Crystal & Symmetry & Method & Site moments (Mn) [μB] \\
\hline
MnPd$_6$Sn & P4/mmm & r2SCAN & 4.18 \\